{"formula": "(001)-oriented As2TeS2 surface", "sg": "C2/m", "xc": "r2SCAN+rVV10", "surface energy [J/m²]": 0.23}
{"formula": "Mg7SiN6", "sg": "Ibam", "case": "(011) surface", "xc": "r2SCAN meta-GGA", "surface energy [J/m²]": 1.64}
{"formula": "(010)-oriented ZnSiAsP surface", "sg": "Cc", "xc": "r2SCAN+rVV10", "surface energy [J/m²]": 1.01}
{"formula": "Hg2Cd2TeSe3", "sg": "C2", "case": "(20-1) surface", "xc": "r2SCAN+rVV10", "surface energy [J/m²]": 0.43}
{"formula": "(2-1-13)-oriented Zr2Te3 surface", "sg": "R-3", "xc": "r2SCAN meta-GGA", "surface energy [J/m²]": 0.49}
{"formula": "(201)-oriented HgIn4Te3 surface", "sg": "C2/m", "xc": "r2SCAN+rVV10", "surface energy [J/m²]": 0.35}
{"formula": "(11-22)-oriented AlB2-type magnesium diboride surface", "sg": "P6/mmm", "xc": "r2SCAN meta-GGA", "surface energy [J/m²]": 1.99}
{"formula": "BaZr2O5", "sg": "Pnma", "case": "(100) surface", "xc": "r2SCAN meta-GGA", "surface energy [J/m²]": 0.85}
{"formula": "(310)-oriented spinel magnesium scandium selenide surface", "sg": "Fd-3m", "xc": "r2SCAN+rVV10", "surface energy [J/m²]": 0.77}
{"formula": "(100)-oriented LiSr3Ti5Ta3O21 surface", "sg": "Cmc21", "xc": "r2SCAN meta-GGA", "surface energy [J/m²]": 1.08}
{"formula": "Nb8Re", "sg": "I4/mmm", "case": "(301) surface", "xc": "r2SCAN meta-GGA", "surface energy [J/m²]": 2.39}
{"formula": "(110)-oriented YBi3O6 surface", "sg": "Ia-3", "xc": "r2SCAN meta-GGA", "surface energy [J/m²]": 0.39}
{"formula": "(001)-oriented Ni2Rh surface", "sg": "Immm", "xc": "r2SCAN meta-GGA", "surface energy [J/m²]": 2.30}
{"formula": "hexagonal ZrO", "sg": "P-62m", "case": "(11-20) surface", "xc": "r2SCAN meta-GGA", "surface energy [J/m²]": 1.77}
{"formula": "(30-31)-oriented UIr3B2 surface", "sg": "P6/mmm", "xc": "r2SCAN meta-GGA", "surface energy [J/m²]": 2.15}
{"formula": "(10-1)-oriented TlTeS surface", "sg": "P21", "xc": "r2SCAN+rVV10", "surface energy [J/m²]": 0.18}
{"formula": "(010)-oriented Hg4Se3S surface", "sg": "Pmn21", "xc": "r2SCAN+rVV10", "remark": "perhaps lowered by a distortion", "surface energy [J/m²]": 0.27}
{"formula": "LaSnO", "sg": "P4/nmm", "case": "(100) surface", "xc": "r2SCAN+rVV10", "surface energy [J/m²]": 0.91}
{"formula": "(0001)-oriented PbTaS2 surface", "sg": "P63/mmc", "xc": "r2SCAN meta-GGA", "surface energy [J/m²]": 0.40}
{"formula": "MgGa2SiN4", "sg": "I-42m", "case": "(101) surface", "xc": "r2SCAN meta-GGA", "surface energy [J/m²]": 2.61}
{"formula": "(110)-oriented kagome-staircase nickel orthovanadate surface", "xc": "r2SCAN+U+rVV10", "surface energy [J/m²]": 1.29}
{"formula": "(121)-oriented SrAu2O4 surface", "sg": "I41/a", "xc": "r2SCAN meta-GGA", "surface energy [J/m²]": 1.33}
{"formula": "(100)-oriented ScZr4N4 surface", "sg": "I4/m", "xc": "r2SCAN meta-GGA", "surface energy [J/m²]": 1.97}
{"formula": "(101)-oriented Na3BeAlSi2O8 surface", "sg": "P21212", "xc": "r2SCAN meta-GGA", "surface energy [J/m²]": 1.23}
{"formula": "(310)-oriented PtPb2 surface", "sg": "I4/mcm", "xc": "r2SCAN meta-GGA", "surface energy [J/m²]": 0.43}
{"formula": "(10-10)-oriented 2H-silver gallium oxide surface", "xc": "r2SCAN meta-GGA", "surface energy [J/m²]": 0.85}
{"formula": "Sc4CoPt", "sg": "I422", "case": "(100) surface", "xc": "r2SCAN meta-GGA", "surface energy [J/m²]": 1.45}
{"formula": "(103)-oriented double perovskite strontium copper tellurate surface", "xc": "r2SCAN meta-GGA", "remark": "may be polar", "surface energy [J/m²]": 1.20}
{"formula": "(131)-oriented ZrTa5C6 surface", "sg": "C2/m", "xc": "r2SCAN meta-GGA", "surface energy [J/m²]": 1.73}
{"formula": "(150)-oriented CuIn3Se5 surface", "sg": "C2221", "xc": "r2SCAN meta-GGA", "surface energy [J/m²]": 0.43}
{"formula": "(010)-oriented NaCd3O4 surface", "sg": "Cmmm", "xc": "r2SCAN meta-GGA", "surface energy [J/m²]": 0.60}
{"formula": "(312)-oriented Th2Ge surface", "sg": "I4/mcm", "xc": "r2SCAN meta-GGA", "surface energy [J/m²]": 1.36}